Computed values

According to LDA, CdI2-type CoO$_{2}$ (remark: doubtful: the pseudopotential, basis or grid may have caused an error) has a net moment of 0.28 μB/atom.
According to MACE-MPA-0 (machine-learned potential), the (10-10) facet of wurtzite Si$_{0.5}$Ge$_{0.5}$ (space group P6$_{3}$mc) (slab thickness 6.8 Å, H-passivated) has a surface energy relative to the bulk and H2 molecules of 0.153 J/m².
According to PBE, the (0001) facet of alpha-quartz GeO$_{2}$ (space group P3$_{2}$21) (5.8 Å thin film) has an ionization energy of 8.18 eV.
According to r²SCAN+rVV10, GeSi$_{2}$N$_{4}$ (space group R3m) has an energy of formation of -0.87 eV/atom.
According to PBEsol, TiMo3N4 (space group P-6m2) has a lattice constant a of 2.827 Å, a lattice constant c of 11.22 Å, a density of 8.379 g/cm³, a mean distance to the nearest neighbour of 2.131 Å and a mean distance from N to its 6 nearest neighbours of 2.152 Å.
According to HSE06, the (0001) facet of alpha-quartz SiO$_{2}$ (7.3 Å thin film) has a calculated band gap of 5.36 eV. When bulk SiO2 (quartz, P3121) is measured, the band gap is 9.0 eV (approximate).
At the PBEsol level, the (010) facet of Ca$_{2}$AgGe (space group Amm2) (7.7 Å thin film) shows a surface energy of 0.80 J/m2.
At the SevenNet-0 (machine-learned potential) level, CoCuSi$_{4}$ (space group R-3m) (remark: doubtful: it relaxed to a cell whose proportions differ from the given one's by over 8%; without LO-TO splitting) shows a top optical phonon of 358 cm-1.
According to PET-OMAD-S (machine-learned potential), the (11-20) surface of TlBiS2 (space group R-3m) (8.2 Å film) has a surface energy of 0.34 J/m2.
At the PBE+D3(BJ) level, ordered CdTe$_{0.75}$Se$_{0.25}$ (space group P-43m) shows a volume of 33.5 Å³/atom.
According to PET-OMat-S (machine-learned potential), Na4Zn3HgAs4 (space group I-42m) has a volume of 21.9 Å³/atom.
At the PBE level, the (11-20) facet of δ-WC (7.3 Å thin film) shows a surface energy of 3.76 J/m2. In the lab, WC (P-6m2) shows a mean surface energy of 2.8 J/m².
According to SevenNet-0 (machine-learned potential), a Be-for-Al substitution in GaAlNAs (space group P3m1) (1 in every 9, with -1% equibiaxial strain parallel to (0001) in the ordered crystal's frame) has a substitution energy of -0.42 eV.
At the PBEsol level, the (010) facet of Ga$_{2}$AlP$_{2}$As (space group Cm) (3.9 Å thin film) shows a surface energy of 0.69 J/m2.
According to PBEsol, the (001) facet of Zr$_{2}$TaC$_{3}$ (space group I4/mmm) (13.8 Å thin film) has a work function of 3.38 eV.
According to PBEsol, PtNiGe$_{2}$ (space group Pmn2$_{1}$) has a lattice constant a of 3.598 Å, a lattice constant b of 5.501 Å, a lattice constant c of 5.950 Å, a density of 11.25 g/cm³, a mean distance to the nearest neighbour of 2.416 Å and a shortest distance between two atoms of 2.406 Å.
According to r2SCAN, the (0001) facet of beta-Sn$_{3}$N$_{4}$ (5.2 Å thin film) has a calculated band gap of 0.18 eV. When bulk Sn3N4 (γ, spinel, Fd-3m) is measured, the band gap is 1.6 eV (direct, approximate).
According to HSE06@PBE, a sheet of CdGeI4 (space group Pm) (2 layers) has an ionization energy of 6.26 eV.
At the r²SCAN+SOC level, AuSn$_{2}$ (space group Fm-3m) shows a calculated band gap of 0.00 eV. Experiment gives AuSn2 (Pbca) a band gap of 0 eV (a metal, no gap).
According to PBEsol, Sr$_{2}$CaMgF$_{8}$ (space group I4/mmm) (remark: doubtful: it includes the strain energy of another functional's geometry) has an energy of mixing from SrCaF4 and SrMgF4 in the P4/mmm structure of 3.192 meV/atom.
At the PBEsol level, the (11-20) facet of InAlPBi (space group R3m) (8.6 Å thin film) shows an electron affinity of 3.92 eV.
According to HSE06@PBE, the (11-20) facet of ordered Hg$_{0.5}$Zn$_{0.5}$S (space group P3m1) (5.9 Å thin film) has a calculated band gap of 2.80 eV.
According to PBEsol, the (010) surface of Ni2GeSi (space group P21/m) (6.8 Å film) has a work function of 4.49 eV.
At the PBEsol level, the (110) facet of AuAlGa (space group F-43m) (10.6 Å thin film) shows a mean distance to the nearest neighbour of 2.592 Å, a distance between the film's outermost nuclei of 8.822 Å and a shortest distance between two atoms of 2.560 Å.